magnesium chloride (0001)/lanthanum oxyfluoride (101) interface
functional: r²SCAN+rVV10
work of separation: 0.222 J/m²
smallest cross-interface atomic separation: 3.03 Å
interface dipole barrier: -0.204 eV

Ir(111) on TiO2(110) (brookite structure)
functional: r²SCAN+rVV10
remark: this method failed a lab check: a work of adhesion's change between two substrates
work of separation: 0.910 J/m²
work of adhesion (lesser of the work of separation and twice the metal surface energy): 0.906 J/m²
Young–Dupré contact angle: 133 degrees